Computed values

[r²SCAN] TiAl3-type Pd3In, substitutional Zr impurity at the In site, sublattice concentration 1/8: ΔE_sub = -1.18 eV
[LDA] WSnS2Te2 [P1], Se substituting for S (site 1 of 4), 1 in 8 (remark: doubtful: it includes the strain energy of another functional's geometry): ΔE_sub = 0.44 eV
[HSE06] In6GaBi [P4/mmm], substitutional Hg impurity at the In site (next to 4 Ga and 8 In), sublattice concentration 1/24 (remark: doubtful: it includes the strain energy of another functional's geometry): ΔE_sub = -0.12 eV
[HSE06] NaH3PNO3 [P6_3], substitutional Sr impurity at the Na site, sublattice concentration 1/6 (remark: doubtful: the cell isn't fully relaxed): ΔE_sub = 1.37 eV
[SOGGA] ordered Mg0.125Cd0.875O [P3m1], substitutional Au impurity at the Cd site (site 2 of 3), sublattice concentration 1/21 (remark: doubtful: it includes the strain energy of another functional's geometry): ΔE_sub = 3.15 eV
[PET-OMat-S (machine-learned potential)] HfTiSSe3, substitutional vanadium impurity at the Ti site in a sheet, sublattice concentration 1/6: ΔE_sub = 1.56 eV
[r²SCAN] YRu4Sn6 [I-42m], substitutional Si impurity at the Sn site (site 1 of 2), sublattice concentration 1/18: ΔE_sub = -0.20 eV
[PBEsol] Pd2InO4 [C2/c], Zn substituting for In, 1 in 4: ΔE_sub = 1.92 eV